Computed values

The (010) surface plane of Au<sub>4</sub>InSn<sub>2</sub> (space group Pbam) (slab thickness = 5.2 Å) was studied in DFT-r2SCAN, where its work function equals 4.25 eV. The (010) surface plane of Sc<sub>3</sub>Co<sub>2</sub>Si<sub>4</sub> (space group C2/m) (slab thickness = 5.8 Å) was studied in DFT (LDA), where its work function equals 4.11 eV.